Simulation summary

- rhombohedral Cs3K2AuBi2 in R-3m: HSE06 hybrid DFT calculated least direct gap 1.53 eV, calculated band gap with spin-orbit coupling 0.63 eV, calculated least direct gap with spin-orbit coupling 1.14 eV
- trigonal Eu2Co2O2SeS in P3m1: HSE06 hybrid DFT calculated least direct gap 0.73 eV